Computed values

1. MnCsBr2Cl3 (Imma): r2SCAN+rVV10 mass density 3.53 g/cm3, energy relative to competing phases 73 meV atom⁻¹, E_coh 2.98 eV/atom
2. LuBeSi (P63/mmc): r²SCAN mass density 7.23 g/cm3, energy relative to competing phases -73 meV atom⁻¹, E_coh 4.93 eV/atom, density of states at the Fermi energy 0.35 per eV per atom
3. BaAuAs (P63/mmc): GGA-PBE mass density 8.06 g/cm3, energy relative to competing phases -151 meV atom⁻¹, E_coh 3.59 eV/atom, density of states at the Fermi energy 0.054 per eV per atom
4. LuKSe2 (R-3m): r²SCAN mass density 5.53 g/cm3, energy relative to competing phases -189 meV atom⁻¹
5. Cs2CrS3 (C2/m): r²SCAN mass density 3.38 g/cm3, energy relative to competing phases -11 meV atom⁻¹, E_coh 3.50 eV/atom
6. HfRb2Sb2 (Ibam): GGA-PBE mass density 4.47 g/cm3, energy relative to competing phases -1 meV atom⁻¹, E_coh 3.12 eV/atom
7. AlMoO9P2 (I4cm): r2SCAN+U mass density 3.18 g/cm3, energy relative to competing phases -10 meV atom⁻¹
8. Li2Na2B2O5 (Cmcm): r²SCAN mass density 2.46 g/cm3, energy relative to competing phases -16 meV atom⁻¹, E_coh 5.29 eV/atom
9. cesium manganese fluoride (CsMnF3) (R-3m): r²SCAN mass density 4.69 g/cm3, energy relative to competing phases 10 meV atom⁻¹, E_coh 4.28 eV/atom
10. EuPF6Br (R3m): r2SCAN+rVV10 mass density 4.28 g/cm3, energy relative to competing phases 39 meV atom⁻¹, E_coh 4.41 eV/atom
11. Bi2SnRb2 (Ibam): GGA-PBE mass density 4.92 g/cm3, energy relative to competing phases 9 meV atom⁻¹, E_coh 2.24 eV/atom
12. Rh6RuCr2W (Amm2): r²SCAN mass density 12.16 g/cm3, E_coh 5.50 eV/atom, density of states at the Fermi energy 0.935 per eV per atom
13. La3EuSb2Te3 (P63/mcm): GGA-PBE mass density 7.16 g/cm3, energy relative to competing phases 109 meV atom⁻¹, E_coh 4.38 eV/atom, density of states at the Fermi energy 0.22 per eV per atom
14. Ca2BaBr6 (P2_1/c): r2SCAN+rVV10 mass density 3.76 g/cm3, energy relative to competing phases 43 meV atom⁻¹, E_coh 4.06 eV/atom
15. ThO2 (Fm-3m): r²SCAN mass density 9.98 g/cm3, energy relative to competing phases -367 meV atom⁻¹, E_coh 8.07 eV/atom [observed: density 9.86 g/cm³ (thorianite, cubic), cohesive energy 8.022 eV per atom (heats of formation)]
16. LiClO4·H2O (P1): r2SCAN+rVV10 mass density 1.99 g/cm3, energy relative to competing phases 62 meV atom⁻¹, E_coh 3.24 eV/atom